DFT results

According to r²SCAN, Ni substituting for Fe in Fe2B3 [P63/mmc] (25% Ni) has a lattice constant a of 2.791 Å, a lattice constant c of 11.67 Å, a mean distance from the doped site to its 7 nearest neighbours of 2.061 Å and a change in volume per atom of 1.766 %.